At the r2SCAN level, V15WFe4 in P4/mmm shows a magnetization M of 0.05 μ_B/atom.
According to r2SCAN, MnCu6Zn5 in Immm has a Mn 3d electron count per atom (filled states) of 5.6, a barycentre of the filled part of the Mn 3d band referenced to the Fermi energy of -3.39 eV, a Cu 3d electron count per atom (filled states) of 9.8, a barycentre of the filled part of the Cu 3d band referenced to the Fermi energy of -3.44 eV, a Zn 3d electron count per atom (filled states) of 10 and a barycentre of the filled part of the Zn 3d band referenced to the Fermi energy of -7.72 eV.
At the r2SCAN level, CaPd5 in P6/mmm shows an interband imaginary permittivity ε″ at 3 eV of 9.7 and an interband imaginary permittivity ε″ at 5 eV of 4.7.
According to r2SCAN, Pt8Cu2Au in C2/m has a reflectivity at 450 nm of 68 %, a reflectivity at 550 nm of 72 %, a reflectivity at 633 nm of 74 % and a reflectivity at 650 nm of 75 %.
According to r2SCAN, NiAu8Zn2 in C2/m has a Drude plasma frequency of 5.74 eV, an rms band velocity at the Fermi level of 7.63 ×10⁵ m/s, a λ × ρ_0 of 12.1 ×10⁻¹⁶ Ω m², a lowest free-carrier plasma energy of 5.03 eV, a maximum plasma energy ħω_p of 6.18 eV and a resistivity × MFP along the best axis of 10.5 ×10⁻¹⁶ Ω m².
At the r2SCAN level, ZrCo2Ni in P4/mmm shows a site-projected magnetic moment of Zr of -0.27 μ_B, a site-projected magnetic moment of Co of 1.29 μ_B and a site-projected magnetic moment of Ni of -0.05 μ_B.
At the r2SCAN level, Zr4Ti3Co2 in C2/m shows a V_zz(Co) of 6.53 ×10²¹ V/m², an EFG asymmetry parameter η at the Co site of 0.36, an absolute value of eQV_zz/h at the cobalt nucleus of 66.3 MHz and a maximum cobalt nuclear quadrupole resonance (NQR) frequency of 14.0 MHz.
At the r2SCAN level, Sr2ZnRhO6 in P21/c shows an absolute value of eQV_zz/h at the zinc nucleus of 0.881 MHz, a maximum zinc nuclear quadrupole resonance (NQR) frequency of 0.264 MHz, a V_zz(Rh) of -0.38 ×10²¹ V/m² and an EFG asymmetry parameter η at the Rh site of 0.91.
According to r²SCAN+rVV10, CsZrPS5 in P-1 has a bulk modulus of 13 GPa.
At the r2SCAN level, Ti3CuGa2 in P4/mmm shows a stiffness matrix element C11 of 217 GPa, a stiffness matrix element C12 of 62.7 GPa, a stiffness matrix element C13 of 104 GPa, a stiffness matrix element C33 of 184 GPa, a stiffness matrix element C44 of 108 GPa and a stiffness matrix element C66 of 54.9 GPa.
At the r2SCAN level, ZnPt(CN)6 in Fm-3m shows an average volume of zinc atoms by Bader partitioning of 8.8 Å^3, an average volume of platinum atoms by Bader partitioning of 14.4 Å^3, an average volume of carbon atoms by Bader partitioning of 11.0 Å^3 and an average volume of nitrogen atoms by Bader partitioning of 20.2 Å^3.
At the r2SCAN level, Hf2TaNi in P4/mmm shows a Hf 5d electron count per atom (filled states) of 3.1, a barycentre of the filled part of the Hf 5d band referenced to the Fermi energy of -2.31 eV, a Ta 5d electron count per atom (filled states) of 4.0, a barycentre of the filled part of the Ta 5d band referenced to the Fermi energy of -1.88 eV, a Ni 3d electron count per atom (filled states) of 8.8 and a barycentre of the filled part of the Ni 3d band referenced to the Fermi energy of -2.33 eV.